Computed values

Crystal  Symmetry  Case  Method  Average volume per atom [Å3/atom]
delafossite AuAlO2  R-3m  -  DFT-PBE  11.5
NiCu  Cmmm  at 3 GPa  DFT-PBE  11.2